Simulation summary

zinc-blende GaSb (F-43m), Mn_Ga, charge -1, 5 unpaired electrons, no free-carrier scattering, 1e20 defects/cm³ / r2SCAN + T-matrix and Boltzmann transport (remark: this method missed its lab check on dopants that give free carriers; the defect's scattering is probably a little low; leaves out scattering by the defect's spin or reorientation) / relative lowering of the 300 K lattice thermal conductivity 39 % / extra thermal resistivity at T = 300 K 17 m K/kW
amorphous In-Ga oxide (In:Ga = 1:1), In atom (bonded to 6 O at 2.07 to 2.33 Å), defect-free, quenched sample 7 / HSE06 on r2SCAN geometries (remark: such values missed their lab check, which had only other elements; a learned potential made the glass) / ¹¹⁵In NQCC (C_Q) 139 MHz
B3 AlAs, Cr_Al, net spin 3 μB at charge 0 and 4 μB at charge -1 / HISS (remark: such barriers missed their lab check, and real ones can be far lower) / classical electron-capture energy barrier from the crossing of the configuration-coordinate curves, initial charge 0 2.36 eV / nonradiative electron capture barrier in the Marcus approximation, charge state 0 before capture 1.86 eV / activation barrier for capture of a hole at charge -1, Marcus model 0.66 eV
clean (111) facet of bixbyite-structured In₂O₃, Cl atom (in Cl3Si; bonded to Si; Cl-Si 2.01 Å; one of 2 alike) of reacted SiCl4 (split into Cl3Si (on O) and Cl (on In)), coverage 0.56 per nm² / r2SCAN on r2SCAN+rVV10 geometries (remark: other products may be lower) / Bader atomic charge q(Cl) in the electronic ground state -0.72 e / Bader charge of Cl with the core hole (hole charge included) 0.05 e / extra electrons in the adsorbate's Bader volumes with the core hole relative to the ground state (overestimate of charge transfer) 0.13 / initial-state ΔBE(Cl 2p3/2) range across like atoms (max − min) 0.06 eV
CF₄/Ir(100) adsorption system / RPBE//rev-vdW-DF2 (remark: the same calculation in rev-vdW-DF2 missed its lab check) / ΔE_ads (negative for stable adsorption) 0.08 eV / formation energy w.r.t. HF(g) + CH₄(g) + H₂(g) 3.05 eV
product complex for the gas-phase ligand-exchange reaction GaHF₂ + SiH₄ → GaH₂F + SiH₃F, singlet / PBE0-D3(BJ)//ωB97X-D3(BJ) (remark: not checked against measurements) / 298 K enthalpy referenced to the isolated reactants -68.4 kJ mol⁻¹
rock-salt BaO with 1 Mg for Ba in 16 formula units, stress-free, space group R3m / r2SCAN+rVV10 (remark: not checked against measurements) / effective coordination number of Mg 3 / maximum deviation of magnesium from its ideal crystallographic position 0.89 Å / maximum deviation of oxygen from its ideal crystallographic position 0.38 Å
GaN constrained to the flat-layered hexagonal structure and containing 18.8% Ca on a cation basis plus compensating V_N on 6.25% of the N sublattice, stress-free, one quasi-random Ga39Ca9N45 cell / r²SCAN (remark: not checked against measurements) / energy above the wurtzite phase 301.5 meV per formula unit
wurtzite AlN (P6₃mc), Pt_Al, net spin 3 μB at charge 0 and 2 μB at charge -1 / DD-r2SCAN (remark: such values missed their lab check) / E_em^vert (e⁻ capture, initial q = 0) 2.68 eV / vertical optical ionization energy, electron to the conduction band, initial charge state -1 3.96 eV / photon energy of vertical emission on hole capture at charge -1, if radiative 2.69 eV / E_opt (vertical), hole photoionization to the valence band from charge 0 3.96 eV
clean platinum (111) surface, ordered monolayer of the thiol C11H24OS (R-SH → RS* + ½ H2, R = 11-hydroxyundecyl), 4.28 molecules per nm², 2 per cell / r2SCAN+rVV10 on rev-vdW-DF2 geometries (remark: this kind of calculation missed its lab check; such changes were mostly too negative) / WF shift vs. uncoated substrate -2.22 eV
4H-CSi, Cᵢ-Ga_Si pair, in its lowest form at each charge / DD-r2SCAN (remark: not checked against measurements) / V_rel (q = +1, E_F = VBM) 14.8 Å³ / V_rel (q = +1, E_F = CBM) 15.3 Å³ / change in formation energy per unit tensile biaxial strain in the (001) plane for charge state +1 with the Fermi level at the valence band maximum -334 meV/% / strain derivative of the defect formation energy for uniaxial stress along [100] (tensile strain positive), charge state +1, E_F at the VBM, minimum over defect orientations -138 meV/% / max. dE_f/dε over orientations (uniaxial stress ∥ [100], tensile ε > 0, q = +1, E_F = E_VBM) -130 meV/%
α-AlF₃(01-12) at the pentacoordinated surface site, reaction Al* + 3 F* + 2 Hdmae(g) → Al vacancy + AlF(dmae)2(g) + 2 HF(g) (dmae = 2-dimethylaminoethoxide) at a top Al atom (originally bonded to 5 F), 1.92 nm² cell / ωB97M-V//r2SCAN+rVV10 (remark: r2SCAN+rVV10 missed its lab check on which materials etch) / overall energy of reaction per atom etched 4.37 eV
ordered Hf₀.₅Zr₀.₅O₂ (Pc), Hᵢ-W_Hf pair, net spin 2 μB at charge +1 and 1 μB at charge 0, in a metastable form at charge +1 / HISS (remark: a lower electronic state was found; the host also self-traps holes; such values missed their lab check) / photon energy of vertical emission on hole capture at charge 0, if radiative 0.84 eV
layered hexagonal phase of ZnO containing lithium at 25% and aluminum at 25% of the cation sites, constrained to stay flat, stress-free, one quasi-random Zn24Li12Al12O48 cell / LDA (remark: not checked against measurements) / lattice parameter a 3.346 Å / lattice parameter c 4.163 Å
hydroxylated m-HfO₂(-111) surface with terminal OH, bridging OH and H₂O coverages of 2.3, 2.3 and 2.3 nm⁻², Cl atom (bonded to Mo) of intact adsorbed MoO2Cl2, coverage 0.76 per nm² / r2SCAN ΔSCF on r2SCAN+rVV10 geometries (remark: its lab check passed, but had no case like this; a bond of the surface opens) / binding energy E_b of the chlorine 2p3/2 level with respect to the vacuum level of the surface without adsorbates (calibrated to one measured line) 203.77 eV
C on Si's site near the interface of SiO2 on 4H-SiC(11-20), 2.3 Å into the 4H-SiC from interface 1, at a site bonded to 4 C / HSE06 (remark: one site in one model; one charge is only metastable; this method missed its lab check) / defect level (+1/0) above E_V of 4H-SiC -0.34 eV / E_C − ε(+1/0) of 4H-SiC 3.47 eV / thermodynamic transition level ε(+1/0) relative to the valence band maximum of amorphous SiO₂ 2.06 eV / (+1/0) charge transition level below the CBM of amorphous SiO₂ 5.41 eV
amorphous In-Ga-O with In:Ga = 2:1, In atom (bonded to 5 O; 3.00 Å from the defect) at interstitial H (charge -1; as a hydroxyl; nearest metals Ga at 2.4 Å, In at 2.5 Å, In at 2.7 Å, In at 2.9 Å and In at 3.0 Å) / r²SCAN (remark: not checked against measurements; a learned potential made the glass; the structure isn't a minimum in HSE06; it may ionize in a larger cell; metals trap two of the electrons, and in HSE06 such forms are almost never as stable as charge +1; without the cell's charged background, about 0.2 eV higher per unit of positive charge; with the core hole its sign may differ) / initial-state In 1s core-level binding energy shift relative to the In average in the defect-free film 0.29 eV / initial-state In 1s core-level shift (CLS) from the same atom's binding energy in the pristine structure 0.21 eV
CH₃CH₂I* → C₂H₅* + I* on Ru(0001) precovered with 2.9 CH₂CHCH₂/nm², 1.02 nm² cell / harmonic transition-state theory on optB88-vdW//rev-vdW-DF2 (remark: the same calculation in rev-vdW-DF2 missed its lab check on clean surfaces' barriers; the program warned about an electronic state; any barrier to entering the layer is left out) / base-10 logarithm of the reaction probability per incident gas molecule at 300 °C, if not blocked by the layer 0.0
low-density a-InGaZnO₄ model with ρ = 5.24 g·cm⁻³, O atom (bonded to 1 Ga and 2 Zn; 2.98 Å from the defect) at an O vacancy (charge 0; the missing O was bonded to 2 Ga and 1 Zn; nearest metals Ga at 1.3 Å, Ga at 1.5 Å, Zn at 3.1 Å, Ga at 3.9 Å and In at 3.9 Å) / HSE06 on r2SCAN geometries (remark: such values missed their lab check; a learned potential made the glass) / ¹⁷O quadrupole coupling C_Q (eQV_zz/h) 4.78 MHz
clean nickel (111) surface, ordered monolayer of the thiol C18H38S (R-SH → RS* + ½ H2, R = octadecyl), 3.85 molecules per nm², 1 per cell / rev-vdW-DF2 (remark: this kind of calculation missed its lab check) / adlayer thickness from the outermost atom of the uncoated surface to that of the adsorbates, disregarding hydrogen 17.2 Å
clean m-ZrO₂(-111), ligand transfer O* + TiF4 → O-TiF3* + F*, which hands F to a top Zr atom (originally bonded to 6 O), 1.33 nm² cell / HSE06-D3(BJ)//r2SCAN+rVV10 (remark: not checked against measurements) / activation barrier relative to the adsorbed state 0.36 eV / E_TS − E_separated reactants -2.58 eV / reverse activation energy 0.24 eV / largest cumulative energy rise between any state and a later one on the reaction pathway 0.36 eV
bare (110) face of InP, reaction PH2C(CH3)3(g) → PHC(CH3)3* + H* (dissociative adsorption; PHC(CH3)3 goes to the In atom and H to the P atom) at two top atoms that face each other across a trough (bare In and bare P), 1.47 nm² cell / HSE06-D3(BJ)//r2SCAN+rVV10 (remark: not checked against measurements) / ΔE_ads of the pre-reaction complex (negative when bound) -1.34 eV / reaction energy ΔE (separated reactants → product) -0.78 eV
Ru₆₀W₁₅C₂₅ with an amorphous structure, melt-quenched, atoms at rest / LDA + Kubo-Greenwood on PBEsol geometries (remark: the same calculation in r2SCAN missed its lab check on glasses; some light atoms bonded to each other; a learned potential made the glass) / ρ_res 130 μΩ cm
amorphous Ga-Zn-O with Ga:Zn = 5:1, Ga atom (bonded to 5 O; 3.57 Å from the defect) at an O vacancy holding one H (charge +1; as H on metal; the missing O was bonded to 3 Ga; nearest metals Ga at 1.8 Å, Ga at 1.8 Å, Ga at 2.0 Å, Zn at 2.9 Å and Ga at 3.0 Å) / r²SCAN (remark: such values missed their lab check; a learned potential made the glass) / quadrupole interaction constant C_Q of the ⁷¹Ga nucleus 20.3 MHz / quadrupolar asymmetry 0.67